DFT results

TlTaS₃ (space group Cmc2₁)
functional: r²SCAN
net spin moment: 0.00 μB per atom

RbIF8 (space group Amm2)
functional: r²SCAN
net spin moment: 0.00 μB per atom

LuSc3S6 (space group C2/m)
functional: r²SCAN
net spin moment: 0.00 μB per atom

Li₄RuO₄ (space group C2/m)
functional: r²SCAN
net spin moment: 0.00 μB per atom

RbScSe₂ (space group R-3m)
functional: GGA-PBE
net spin moment: 0.00 μB per atom

ZnCr₂Se₂S₂ (space group F-43m)
functional: r²SCAN
net spin moment: 0.00 μB per atom

Nb₃W₁₇ (space group R3m)
functional: r²SCAN
net spin moment: 0.00 μB per atom

ordered Ba₀.₅Ca₀.₅ (space group Pm-3m)
functional: GGA-PBE
net spin moment: 0.00 μB per atom

SiHBr3 (space group P63)
functional: HSE06+D3
net spin moment: 0.00 μB per atom

YMnIn (space group Pnma)
functional: r²SCAN
net spin moment: 0.00 μB per atom

AgCr₂OF₅ (space group P4/mbm)
functional: r2SCAN+U
net spin moment: 0.00 μB per atom

Cs₂BaW₂O₈ (space group R-3m)
functional: r²SCAN
net spin moment: 0.00 μB per atom

Tl₃YBr₆ (space group P2₁/c)
functional: r2SCAN+rVV10
net spin moment: 0.00 μB per atom

ReOF₂ (space group Cc)
functional: r²SCAN
net spin moment: 0.00 μB per atom

K₂LiCuS₂ (space group P-4m2)
functional: r²SCAN
net spin moment: 0.00 μB per atom

Nb4SiTe4 (space group I4/mmm)
functional: r2SCAN+rVV10
net spin moment: 0.00 μB per atom

ReBr₂Cl₂ (space group Fdd2)
functional: r2SCAN+rVV10
net spin moment: 0.00 μB per atom

Mn₃Cu₃AsP₂ (space group P-62m)
functional: r²SCAN
net spin moment: 0.55 μB per atom

Hf₄ReCu₃ (space group I4₁/amd)
functional: GGA-PBE
net spin moment: 0.00 μB per atom

LuTiSi (space group P4/nmm)
functional: r²SCAN
net spin moment: 0.17 μB per atom

MgSn2F6 (space group P-1)
functional: r²SCAN
net spin moment: 0.00 μB per atom

Fe2P-type TiO₂
functional: GGA-PBE
net spin moment: 0.00 μB per atom

Ca₂Pt₃O₈ (space group C2/m)
functional: r2SCAN+U+rVV10
net spin moment: 0.00 μB per atom

KCuSe (space group P63/mmc)
functional: HSE06+D3
net spin moment: 0.00 μB per atom

CsBeAuS₂ (space group Cccm)
functional: HSEsol
net spin moment: 0.00 μB per atom

Na4NiPdP4 (space group C2/m)
functional: r²SCAN
net spin moment: 0.00 μB per atom

AgAuBr₄ (space group P2/c)
functional: rev-vdW-DF2
net spin moment: 0.00 μB per atom

K₂WCl₄ (space group P4/mmm)
functional: r2SCAN+U
net spin moment: 0.00 μB per atom

CsGaTi2O6 (space group Immm)
functional: r2SCAN+rVV10
net spin moment: 0.00 μB per atom

CrVO₅ (space group P4/nmm)
functional: r2SCAN+U
net spin moment: 0.00 μB per atom

Ta₃Ir₄Pd (space group P4/mmm)
functional: r²SCAN
net spin moment: 0.00 μB per atom

HfPd₆Tl (space group P-6m2)
functional: r²SCAN
net spin moment: 0.00 μB per atom